First-principles data

Task: estimate the r2SCAN+rVV10 result for a film of tetragonal RbAgO (110) on tetragonal SnO₂ (101).
Answer: work of separation 1.11 J/m², shortest distance across 2.13 Å and interface dipole -4.32 eV

Task: estimate the r2SCAN+rVV10 with HSE06 band edges result for the hexagonal BaAgSb (101̄0)/cubic GaN (110) heterojunction.
Answer: valence offset (film less substrate) 2.74 eV and conduction offset (film less substrate) 0.0945 eV

Q: What does r2SCAN+rVV10 with HSE06 band edges give for cubic K (110) on top of cubic CaF₂ (110), lattice match 3 (remark: this method failed a lab check: a barrier's change between two metals on one substrate)?
A: The electron barrier is 1.60 eV and the hole barrier is 7.90 eV.

Task: estimate the r2SCAN+rVV10 result for a film of orthorhombic Zr₂Se (100) on cubic Xe (111) (remark: this method failed a lab check: work of separation).
Answer: work of separation 0.189 J/m²

Task: estimate the r2SCAN+rVV10 result for a film of cubic YNi₂ (111) on cubic SrO (100), lattice match 2 (remark: this method failed a lab check: work of separation).
Answer: work of separation 1.33 J/m²

Q: What does r2SCAN with HSE06 band edges give for LaSi on Si(110)?
A: The electron barrier is 0.512 eV and the hole barrier is 0.607 eV.

Task: estimate the r2SCAN+rVV10 result for a film of cubic Pt (100) on hexagonal ScTe (101̄0).
Answer: work of separation 2.50 J/m², shortest distance across 2.50 Å and contact potential 2.29 eV

Q: What does r2SCAN+rVV10 with HSE06 band edges give for cubic CoGa (110) on top of hexagonal CdSe (112̄0) (remark: this method failed a lab check: a barrier's change between two metals on one substrate)?
A: The electron barrier is -0.142 eV and the hole barrier is 1.60 eV.

Q: What does r2SCAN+rVV10 give for a film of tetragonal ZrO₂ (100) on tetragonal MnO₂ (100)?
A: The work of separation is 0.802 J/m², the shortest distance across is 2.25 Å and the interface dipole is -1.30 eV.

Q: What does DFT-r2SCAN give for Y in contact with BAs (001)?
A: The interface energy is -2.09 J/m².

Task: estimate the r2SCAN+rVV10 with HSE06 band edges result for P63/mmc InGaO3(10-12) on P212121 Rb2S5(001).
Answer: valence offset (film less substrate) -1.64 eV and conduction offset (film less substrate) -1.10 eV

Task: estimate the r2SCAN+rVV10 result for I41md TaAs(101) on P63mc GaN(10-10), fit 2.
Answer: shortest distance across 1.99 Å and interface dipole 0.253 eV

Task: estimate the r2SCAN+rVV10 result for a film of tetragonal In (001) on trigonal CaSb₂O₆ (101̄2).
Answer: shortest distance across 2.10 Å and interface dipole -0.374 eV

Q: What does DFT-r2SCAN give for ZrIn₂ in I4₁/amd?
A: The volume is 22.1 Å³/atom.

Task: estimate the DFT-r2SCAN result for Al₅WO₉ in P3̄.
Answer: volume 8.9 Å³/atom

Q: What does r2SCAN+rVV10 give for a film of cubic ScAl₃ (110) on tetragonal GeO₂ (110), lattice match 2?
A: The shortest distance across is 1.81 Å and the interface dipole is -2.25 eV.

Q: What does r2SCAN+rVV10 give for a film of rhombohedral Bi₂Se₃ (0001) on trigonal MgI₂ (0001)?
A: The work of separation is 0.234 J/m², the shortest distance across is 3.94 Å and the interface dipole is 0.112 eV.

Q: What does r2SCAN+rVV10 with HSE06 band edges give for the orthorhombic SrY₂O₄ (001)/cubic RbH (110) heterojunction?
A: The valence offset (film less substrate) is -1.41 eV and the conduction offset (film less substrate) is -0.00829 eV.

Q: What does r2SCAN+rVV10 with HSE06 band edges give for hexagonal Ti (0001) on top of monoclinic Ba₂TiO₄ (101̄) (remark: this method failed a lab check: a barrier's change between two metals on one substrate)?
A: The electron barrier is 1.38 eV and the hole barrier is 4.39 eV.

Task: estimate the r2SCAN+rVV10 with HSE06 band edges result for Fm-3m Pt(100) on Fm-3m LiF(100) (remark: this method failed a lab check: a barrier's change between two metals on one substrate).
Answer: electron barrier 7.07 eV and hole barrier 4.78 eV

Q: What does r2SCAN+rVV10 give for a film of cubic ZnSe (110) on orthorhombic InS (010)?
A: The work of separation is 0.769 J/m², the shortest distance across is 2.26 Å and the interface dipole is -0.996 eV.

Q: What does r2SCAN+rVV10 give for a film of orthorhombic ZrPtGe (100) on cubic CaO (100) (remark: this method failed a lab check: work of separation)?
A: The work of separation is 1.60 J/m².

Q: What does r2SCAN+rVV10 give for a film of cubic PbF₂ (110) on monoclinic Ca₃WO₆ (101̄)?
A: The work of separation is 1.51 J/m², the shortest distance across is 2.23 Å and the interface dipole is -1.04 eV.

Q: What does r2SCAN+rVV10 with HSE06 band edges give for the cubic MgO (100)/rhombohedral Ca₂AsI (101̄4) heterojunction?
A: The valence offset (film less substrate) is -3.00 eV and the conduction offset (film less substrate) is 1.59 eV.

Q: What does r2SCAN+rVV10 give for a film of cubic Ir (100) on cubic ZnS (100), lattice match 2?
A: The shortest distance across is 2.33 Å and the interface dipole is -0.890 eV.

Task: estimate the HSE06 with spin–orbit coupling result for the junction between In₀.₂₅Al₀.₇₅As₀.₃₇₅P₀.₆₂₅ and ZnSe₀.₇₅Te₀.₂₅, (110) orientation, at the in-plane lattice constant of GaAs.
Answer: hole barrier from the first layer into the second -0.0705 eV, calculated first layer's gap 2.01 eV and calculated second layer's gap 1.95 eV

Task: estimate the r2SCAN+rVV10 result for a film of cubic Pt (111) on hexagonal GaS (0001).
Answer: shortest distance across 2.46 Å and interface dipole 1.14 eV

Task: estimate the derived from HSE06 and from an estimate of the branch point (r2SCAN+rVV10) result for MgAl₂Te₄ in Fd3̄m.
Answer: shifted height of the branch point above the conduction-band bottom -0.26 eV

Task: estimate the r2SCAN+rVV10 with HSE06 band edges result for P4/nmm LaOCl(001) on F-43m SiGe(110).
Answer: valence offset (film less substrate) -2.97 eV and conduction offset (film less substrate) 1.63 eV

Q: What does r2SCAN+rVV10 with HSE06 band edges give for the cubic ZnS (110)/cubic Cu₂O (110) heterojunction?
A: The valence offset (film less substrate) is -1.18 eV and the conduction offset (film less substrate) is 0.275 eV.

Task: estimate the r2SCAN+rVV10 with HSE06 band edges result for monoclinic Pd₅B₂ (201) on top of rhombohedral B (101̄1), lattice match 2 (remark: this method failed a lab check: a barrier's change between two metals on one substrate).
Answer: electron barrier 1.71 eV and hole barrier 0.341 eV

Q: What does r2SCAN+rVV10 give for TiAl (101)/orthorhombic perovskite-structured YAlO₃ (001) (remark: this method failed a lab check: a work of adhesion's change between two substrates)?
A: The work of separation is 1.82 J/m², the work of adhesion (at most twice the metal's surface energy) is 1.82 J/m² and the contact angle is 96.3 degrees.